Computed values

[rev-vdW-DF2//r²SCAN+rVV10] α-cristobalite SiO₂(101) at a hydroxyl coverage of 4.9 nm⁻² (one OH per silanol Si), reaction O-H* + In(acac)3 → O-In(acac)2* + Hacac (first ligand exchange), 1.63 nm² supercell (remark: not checked against measurements): E_ads before reaction (negative = bound) = -1.40 eV, ΔE_rxn (separated reactants → separated products) = -0.55 eV, overall reaction energy at the most favourable site found (isolated reactants → isolated products) = -0.81 eV, net energy change for adsorption plus surface reaction, starting from separated reactants and excluding product desorption = -1.31 eV, ΔE_des (gaseous product) = 0.75 eV